Computed values

the reaction Al(CH3CH(CH2)CH3)3I* → Al(CH3CH(CH2)CH3)3* + I* on Al/Cu-terminated θ-CuAl2(101)
functional: rev-vdW-DF2
remark: this method missed its lab check; no saddle was found on the path
proposed-path barrier height above the adsorbed initial state: 0.13 eV

reaction Al(CH3CH(CH2)CH3)2(N(CH3)2)* → Al(CH3CH(CH2)CH3)(N(CH3)2)* + CH3CH(CH2)CH3* on Al-terminated D023-ZrAl3(110)
functional: r²SCAN+rVV10//rev-vdW-DF2
remark: the same calculation in rev-vdW-DF2 missed its lab check; no saddle was found on the path
proposed-path barrier height above the adsorbed initial state: 0.07 eV
E_max(proposed path) − E(gas-phase reactant): -2.07 eV

AlCl3* scission to AlCl2* + Cl* on Al-terminated Al3Ta (110) precovered by 8.6 Cl nm⁻², 1.4 nm² surface supercell
functional: RPBE//rev-vdW-DF2
remark: the surface itself rearranges; the layer rearranges into a higher form than its reference, and a lower one may exist; an adsorbed state may be short-lived; the layer has a lower arrangement that the search missed; the barrier may be far too high, as the path may not begin at the reactant's lowest pose; may include a further rebuilding of the surface; no saddle, and the path may rise further; the reactant is unbound in this method, so this means little
proposed-path barrier height above the adsorbed initial state: 1.50 eV

the reaction Al(C2H5)3* → Al(C2H5)2* + C2H5* on Al/Co-terminated CoAl(110) precovered with 17.6 Co per nm², 0.91 nm² cell
functional: rev-vdW-DF2
remark: this method missed its lab check on clean surfaces' barriers; an adsorbed state may be short-lived; it may split as it lands; the barrier may be far too high, as the path may not begin at the reactant's lowest pose; the barrier may be far too high, as the top wasn't joined to the reactant; the barrier may be too low, as DFT didn't follow the whole path; no saddle, as the path falls straight to the products
proposed-path barrier height above the adsorbed initial state: 0.75 eV